Calculated properties

crystal; symmetry; case; functional; remark; result
LaPdGe2Si; I4mm; -1% biaxial strain in the (100) plane; r2SCAN; -; lowest zone-centre optic mode frequency (negative when imaginary) 93.61 cm⁻¹
NbTiPd2Cu2Al2; P-4m2; -; MS-PBEl; -; ΔHf -0.51 eV per atom
BaZnOTe; P6_3mc; -; PBEsol; -; "stiffness matrix element C13 25.76 GPa; stiffness matrix element C33 67.46 GPa; stiffness matrix element C44 22.06 GPa; polycrystalline Poisson's ratio ν (Hill average) 0.293; polycrystalline longitudinal sound velocity 3.702 km s⁻¹; isotropic aggregate VS 2.005 km s⁻¹"
Na2H2S; C2/c; -; mTASK; doubtful; reciprocal of the direction-averaged inverse hole effective mass 3.747 m0
WCo3Al2; P4/mmm; +0.75% biaxial strain in the (001) plane; PET-OMat-S (machine-learned potential); -; average volume per atom 12.2 Å^3/atom
CdHg2In3Sb3Se3; Cm; -; r2SCAN+rVV10; -; ΔHf -0.30 eV per atom
AgHg2AlTe4; I-42m; at 1.5 GPa; r2SCAN; -; lowest zone-centre optic mode frequency (negative when imaginary) 19.01 cm⁻¹
germanium antimonide; Fm-3m; on the lattice of AuSb; LDA; -; "mean density of states in a window of roughly ±0.2 eV centred on EF 0.452 states/eV per atom; ħω_p (directional average) 11.43 eV; bulk resistivity × MFP, directional mean 5.994 10⁻¹⁶ Ω m²"
Ni3Sn4; C2/m; at 15 GPa; TPSS; -; mean density of states in a window of roughly ±0.2 eV centred on EF 0.349 states/eV per atom
In5GaAs6; C222; on the lattice of In5GaSb6; PBE0; doubtful: the k-mesh, or the interpolation on it, may be too coarse; calculated bandgap 0.60 eV
MgB2C2; Pnnm; +3.6% shear strain between [010] and [001]; PBEsol; without LO-TO splitting; highest Γ-point phonon frequency 1156 cm⁻¹
CdSnSe2; P4/mmm; -; SCAN; -; mean density of states in a window of roughly ±0.2 eV centred on EF 0.172 states/eV per atom
Hf3N4; R-3m; -; PET-OMat-S (machine-learned potential); -; ΔHf -1.66 eV per atom
HfTi2C; Cmmm; -; MACE-MPA-0 (machine-learned potential); without LO-TO splitting; highest Γ-point phonon frequency 508 cm⁻¹
ordered InAl0.5Ga0.5BN3; P1; at 4.5 GPa; PBEsol; -; static dielectric constant ε0 11.9
SrSnTeO6; P312; -; LDA; -; "mean high-frequency relative permittivity 3.409; polarization-averaged long-wavelength refractive index 1.846; birefringence n∥ − n⊥ relative to the optic axis -0.163"
GeC7; P-43m; -; OFR2; doubtful: it includes the strain energy of another functional's geometry; alloy formation energy referenced to the Fd-3m phases of germanium and carbon 654.6 meV per atom
LaIrPt; Imma; -; PBEsol; -; "lowest zone-centre optic mode frequency (negative when imaginary) 58.81 cm⁻¹; dimensionless electron–phonon coupling λel-ph 0.470; mean free path of electrons at room temperature 3.812 nm"
CoTe; P63/mmc; -; LDA; -; average volume per atom 16.2 Å^3/atom
InBiSbTe; P-1; -; r2SCAN-L; doubtful: it includes the strain energy of another functional's geometry; enthalpy of mixing ΔH_mix from the P-1 end members InSb2Te and InBi2Te -11.23 meV per atom
Ba2MgCdZn2Se6; C2/m; -; r2SCAN; -; ΔHf -1.41 eV per atom
Au2N2C2SO; Pm; -; LDA; doubtful: it relaxed to a cell whose proportions differ from the given one's by over 8%; reciprocal of the direction-averaged inverse hole effective mass 0.755 m0
ordered Sn0.5Ge0.5; R-3m; at 1 GPa; MS0; -; "mean density of states in a window of roughly ±0.2 eV centred on EF 0.150 states/eV per atom; average electron speed at the Fermi level 5.277 10⁵ m/s"
Bi2AsP5S12; Pm; -; LDA; -; reciprocal of the direction-averaged inverse hole effective mass 0.693 m0